First-principles data

crystal  symmetry  system  theory  remark  result
α-Al2O3  R-3c  Si on Al's site next to interstitial O, charge +1  r²SCAN  -  Al Bader charge (one atom, 3.3 Å from the defect center) 2.51 e
clean RuAl(110) slab  -  Al atom (bonded to 3 Cl, and to 2 Ru and Al of the surface) of intact adsorbed AlCl3, adsorbate coverage of 1.00 per nm²  r2SCAN on r2SCAN+rVV10 geometries  at best metastable, as a reacted form is lower  Bader charge on Al in the ground state 2.12 e; atoms-in-molecules (AIM) charge on Al with the core vacancy present and its charge counted 1.58 e; Bader electrons gained by the adsorbate upon core-hole creation (overestimates the charge transfer) 1.26
wurtzite AlN  P63mc  Zn on Al's site next to a vacancy of N, charge 0, atom: Al with 3 N at 1.87 to 1.88 Å, 1.9 Å from the defect  r²SCAN  the vacancy's electrons may be shared out unevenly  ground-state Bader charge of Al 1.93 e; Δq_Bader(Al) relative to the pristine bulk -0.48 e